Calculated properties

Zr3N2 in R-3m
functional: DFT-PBEsol
remark: without LO-TO splitting
top optical phonon: 492 cm⁻¹

TiNiCu in Cmcm
functional: BEEF-vdW
computed band gap: 0.00 eV

AlSb in P63/mmc
functional: r²SCAN+D3(BJ)
remark: doubtful: it includes the strain energy of another functional's geometry
energy relative to the zinc blende structure: 249.8 meV/atom

Ti2NbHfC4 in Pmm2
functional: rev-vdW-DF2
volume: 11.0 Å³ per atom

Zn2Cd2MgO5 in Imm2
functional: DFT-r2SCAN
hole mass (harmonic mean over directions): 0.627 m_e
shear modulus (Hill average): 27.94 GPa
Young's modulus (Hill average): 78.08 GPa
Poisson's ratio (Hill average): 0.397
longitudinal speed of sound in a polycrystal: 5.366 km/s

NiTa in P21/m
functional: DFT (LDA)
energy of formation: -0.20 eV per atom

Al3NiCo2 in P4/mmm
functional: AM05+SOC
density of states within about 0.2 eV of the Fermi level: 0.600 states/eV per atom

Ga2InN2As in Imm2
functional: DFT-PBEsol
volume: 15.9 Å³ per atom

RuIr7 in P-6m2
functional: PET-OMAD-S (machine-learned potential)
bulk modulus: 360 GPa

GaAl3In2Zn2Sr2 in C2
functional: DFT-r2SCAN
energy of formation: -0.34 eV per atom

Sn4HgS5 in R-3m
functional: SCAN+rVV10
energy of formation: -0.35 eV per atom

chalcopyrite zinc silicon phosphide, at 10 GPa
functional: mBJ
computed smallest direct gap: 1.824 eV
expt.: ZnSiP2 (chalcopyrite, I-42d) at ambient pressure: smallest direct gap = 2.96 eV (298 K, at Gamma)

FrNa2AsS4 in I-42m
functional: r²SCAN+D3(BJ)
computed band gap: 2.42 eV

GaCuTeS in Cc
functional: DFT-HSE06
energy of formation: -0.54 eV per atom

VNa2KO4 in I-42m
functional: vdW-DF3-opt2
shear modulus (Hill average): 18.57 GPa
Young's modulus (Hill average): 49.02 GPa
elastic constant C11: 105.3 GPa
elastic constant C12: 24.28 GPa
elastic constant C13: 34.43 GPa

L12 triiron aluminide in Pm-3m
functional: PBEsol+DMFT
largest lasting moment of a d shell in the paramagnet: 1.677 μB
largest instantaneous moment of a d shell: 2.268 μB
mass enhancement of the quasiparticles: 4.245

Ta5Ti in C2/m
functional: DFT (LDA)
density of states within about 0.2 eV of the Fermi level: 1.539 states/eV per atom

InKO2 in P-3m1
functional: RPA@r²SCAN
energy of formation: -1.79 eV per atom

Hf2CN4 in P-3m1
functional: WC
remark: doubtful: it includes the strain energy of another functional's geometry
energy of formation: -1.24 eV per atom

RhPt3 in Pm-3m, on the lattice of Mn3Rh
functional: PET-OMat-S (machine-learned potential)
remark: without LO-TO splitting
top optical phonon: 301 cm⁻¹

CdNi2Ba in R-3m
functional: MACE-MPA-0 (machine-learned potential)
energy of formation: -0.03 eV per atom

InBPSb in R3m
functional: MACE-MPA-0 (machine-learned potential)
elastic constant C44: 2.71 GPa
Poisson's ratio (Hill average): 0.383

Y8Si5C in I-4
functional: DFT-r2SCAN
lowest optical phonon at the zone centre (negative if imaginary): 23.91 cm⁻¹

AuCuLu10 in I4/mmm
functional: DFT-PBEsol
density of states within about 0.4 eV of the Fermi level: 1.247 states/eV per atom